The reaction W(CO)6 → W(CO)5* + CO (neutral ligand's displacement) on silanol-terminated SiO$_2$(101) in the α-cristobalite structure, α$_{OH}$ = 4.9 OH/nm² (single silanols only) (A = 1.63 nm² per surface cell) was studied in HSE06-D3(BJ)//r²SCAN+rVV10 (remark: not checked against measurements), where its adsorption energy before reaction (negative if bound) equals -0.62 eV, its reaction energy (from the separated reactants to the separated products) equals 0.51 eV, its reaction energy (from the separated reactants to the adsorbed products, before desorption) equals 0.15 eV and its desorption energy of the gaseous product equals 0.37 eV. The reaction PH3(g) + H* → PH2* + H2(g) (exchange with a surface group; the two bonds swap partners) at a surface Si atom on hydrogen-terminated Si(110) surface (A = 1.25 nm² per surface cell) was studied in r²SCAN+rVV10 (remark: not checked against measurements), where its adsorption energy before reaction (negative if bound) equals -0.14 eV, its reaction energy (from the separated reactants to the separated products) equals -0.17 eV, its reaction energy (from the separated reactants to the adsorbed products, before desorption) equals -0.19 eV and its desorption energy of the gaseous product equals 0.03 eV.